DFT results

Within DFT-PBEsol, Pb4P2IBr (P2/m, No. 10) (remark: without LO-TO splitting) is found to have an ω_max(Γ) of 240 cm⁻¹.
Rb5HBr3F (Cm, No. 8) (constrained to the Cs5HBr3F lattice) was studied in DFT-PBEsol (remark: without LO-TO splitting), where its ω_max(Γ) equals 487 cm⁻¹.